DFT results

At the LAK on r²SCAN geometries level, a Zn atom (bonded to 4 O; 2.37 Å from the defect) at interstitial H (charge +1; as a hydroxyl; nearest metals Zn at 2.4 Å, Zn at 2.4 Å, In at 2.6 Å, Zn at 2.7 Å and In at 2.9 Å) in InGaZnO4 (amorphous, quench rate = 3 K/ps) (remark: such values missed their lab check; a learned potential made the glass) shows an electric quadrupole interaction constant C_Q(⁶⁷Zn) of -12.8 MHz.